According to rev-vdW-DF2, a WSSe/WSSe bilayer whose lower layer has its S side up and upper layer its S side down (Se-W-S then S-W-Se from the bottom), stacked midway between AbA BcB and AbA CaC (under a vertical pressure of 2 GPa, sites lettered from the bottom, anions in capitals) (remark: not checked against measurements; sensitive to the choice of valence shells) has an energy (enthalpy) difference with respect to the AbA BcB configuration of 29.02 meV per unit cell and a vdW gap d_vdW (atomic plane to atomic plane) of 2.919 angstrom.